Q: What does HSE06 hybrid DFT give for NbTiBa2O6 [Fm-3m, #225]?
A: The theoretical band gap is 0.00 eV.